Compound & Space group & Theory & Unscreened plasma energy of free electrons [eV] & Least unscreened plasma energy over polarisations [eV] & Lowest plasmon [eV] & Plasmonic quality −ε1/ε2 at 633 nm & Sunlight absorbed by an opaque piece [%] & Daylight through a 10 nm film [%] \\
\hline
PtMoV2 & No. 123 & DFT (r2SCAN) & 3.58 & 3.02 & 11.59 & 0.21 & 34 & 15 \\